Computed values

## orthorhombic Pt5Al3 [Pbam], silver on the platinum site (next to 5 Al and 7 Pt), substituted fraction x = 1/20
PET-OMat-S (machine-learned potential) results
substitution energy: 1.16 eV

## hexagonal UReB3 [P63/mmc], zirconium on the uranium site, substituted fraction x = 1/12
DFT (r2SCAN) results
substitution energy: -0.22 eV

## rhombohedral Cs3TeO3F3 [R3], nitrogen on the oxygen site, substituted fraction x = 1/9
DFT (PBEsol) results
substitution energy: 4.99 eV

## tetragonal Sc2Ni9Ga [P4/mmm], zinc on the nickel site (site 3 of 4), substituted fraction x = 1/36
PET-OMat-S (machine-learned potential) results
substitution energy: -0.26 eV

## perovskite YGaO3 [Pnma], Al substituting for Ga, 1 in 8
DFT (PBEsol) results
substitution energy: -2.97 eV

## rhombohedral ordered GaP0.25Sb0.75 [R3m], tin on the gallium site (site 1 of 4), substituted fraction x = 1/16
PET-OMAD-S (machine-learned potential) results
substitution energy: 0.57 eV

## Cu2ZnSnSSe3 [P1], Cl substituting for S, 1 in 4
hybrid DFT (HSE06) results
remark: doubtful: it includes the strain energy of another functional's geometry
substitution energy: 0.66 eV

## Ni2B [I4/mcm], Cd substituting for Ni, 1 in 16
DFT (PBEsol) results
substitution energy: 2.28 eV